Simulation summary

the reaction WO2F* → WO2* + F* on Si-terminated tetragonal WSi2(112) was studied in rev-vdW-DF2, where its r(W···F) of the scissile bond in the transition structure equals 2.04 Å, its imaginary frequency of the transition state (magnitude, rigid slab) equals 40 1/cm, its Q_ads^TS (Bader, net) equals -1.88 e and its zero-point vibrational energy correction to the forward reaction barrier equals -0.01 eV. the reaction WF6* + Si* → WF5* + SiF* on W(110) was studied in rev-vdW-DF2, where its r(W···F) of the scissile bond in the transition structure equals 2.07 Å, its transition-state F–Si distance for the bond being formed equals 1.99 Å, its imaginary frequency of the transition state (magnitude, rigid slab) equals 119 1/cm, its Q_ads^TS (Bader, net) equals -0.97 e and its zero-point vibrational energy correction to the forward reaction barrier equals -0.03 eV.